Calculated properties

| Crystal | Space group | System | Theory | Effective mass of electrons [m0] | observed |
|---|---|---|---|---|---|
| wurtzite ZnTe | P63mc | - | PBEsol+D3(BJ)+SOC | 0.08 | ZnTe (cubic (Td), F-43m): electron mass = 0.12 m_e (single crystal) |
| Na2O | Fm-3m | - | optB88-vdW | 0.33 | - |
| rutile SnO2 | P42/mnm | at 6 GPa | PBE+SOC | 0.20 | SnO2 (P42/mnm) at ambient pressure: electron mass = 0.3 m_e (density-of-states) |
| zinc-blende CdS | F-43m, #216 | (001) in-plane biaxial strain of -1.2% | WC | 0.11 | unstrained CdS (wurtzite, P63mc): electron mass = 0.21 m_e (300 K) |